Simulation summary

At the PET-OMAD-S (machine-learned potential) level, Al2NP (P-4m2) (remark: without LO-TO splitting) shows a highest zone-center phonon frequency of 533 cm-1. At the MN15 level, cubic Ba₂ZnSeO₆ (Fm3̄m, #225) shows a volume of 12.4 Å³/atom. According to HSE06 hybrid DFT, trigonal NiIr₂ (P3̄m1, #164) has a volume of 13.4 Å³/atom. At the MACE-MPA-0 (machine-learned potential) level, Co9Ni2Ir (P-62m) shows a bulk modulus of 215 GPa. At the r2SCAN meta-GGA level, BaAgAsSe3 (P21/m) shows a density of 5.912 g/cm³, a mean distance to the nearest neighbour of 2.716 Å, a lattice constant a of 7.906 Å, a lattice constant b of 4.195 Å, a lattice constant c of 9.996 Å and a β of the conventional cell of 109.3 °. At the HSE06 hybrid DFT level, monoclinic CoAl₇ (P2/m, #10) shows a lowest optical phonon at the zone centre (negative if imaginary) of 67.09 cm⁻¹. At the rVV10 level, MoVSe4 (P-6m2) shows a net magnetic moment of 0.16 μB/atom. At the r2SCAN meta-GGA level, cubic SrMg₂In (F4̄3m, #216) (remark: doubtful) shows a density of states within about 0.2 eV of the Fermi level of 0.381 states/eV per atom and a mean Fermi velocity of 7.667 10⁵ m/s.